First-principles data

crystal, system, functional, remark, valence band maximum below the vacuum level [eV]
molybdenum sulfide selenide, 2D slab, HSEsol, doubtful, 5.75